Computed values

When ZnNaP [P$\bar{6}$m2] is calculated with DFT-r2SCAN, the volume is 20.5 Å³/atom.